DFT results

r²SCAN+rVV10 predicts that a surface C atom (bonded to 3 Si, and to O of the adsorbate; level with the adsorbate-free surface's top heavy atom) beside reacted O2 (turned into HO2 (with H from the slab, on C)) on H-terminated 4H-SiC(000-1) (one H per surface C) (1.02 nm⁻² coverage) (remark: other products may be lower) has a smallest bond length d(C–Si) of 1.90 angstrom, a longest C–Si bond of 1.91 angstrom and a length of the C-O bond to the adsorbed species of 1.43 angstrom.